Computed values

gaseous CF2ClCF2Cl, name: 1,2-dichlorotetrafluoroethane | ωB97X-D3(BJ) | Hirshfeld charge q(Cl) per atom 0.00 e | Hirshfeld charge q(C) per atom 0.12 e | Hirshfeld charge q(F) per atom -0.06 e